With r2SCAN + transition-state theory, we obtain for H interstitial in low-density amorphous InGaZnO4 (5.53 g/cm³) (S2 (168-atom structural model)) (remark: a learned potential made the glass; not checked against measurements) a proton/deuteron diffusivity ratio (100 °C) of 3.0, a proton/deuteron diffusivity ratio (200 °C) of 2.4 and a proton/deuteron diffusivity ratio (300 °C) of 2.0.